crystal  method  result
adatom of H on free-standing monolayer WS2 (2H) under 2% biaxial compression  dielectric-dependent range-separated hybrid r2SCAN  stable charge state at midgap Fermi level 0.00 e; stable charge state, max. 1 e; stable charge state, min. -1 e
substitutional Mo on the S sublattice next to an adjacent V_S in the same S sublayer of unsupported monolayer 2H-MoS2  rev-vdW-DF2  stable charge state at midgap Fermi level 0.00 e
complex of Zr_W and a nearby H adatom in unsupported monolayer 2H-WSe2  r2SCAN+rVV10  stable charge state at midgap Fermi level -1 e
Ir_Pd in a penta-PdSe2 single layer without substrate  rev-vdW-DF2  stable charge state at midgap Fermi level 0.00 e
Sn on N's site in free-standing monolayer h-BN  rev-vdW-DF2  stable charge state at midgap Fermi level 0.00 e
As_In in free-standing monolayer InSe  rev-vdW-DF2  stable charge state at midgap Fermi level 0.00 e
intralayer interstitial N in free-standing monolayer MoSe2 (2H phase)  dielectric-dependent range-separated hybrid r2SCAN  stable charge state at midgap Fermi level 0.00 e; stable charge state, max. 1 e; stable charge state, min. -1 e
O on S's site in free-standing monolayer PdS2 (pentagonal)  rev-vdW-DF2  stable charge state at midgap Fermi level 0.00 e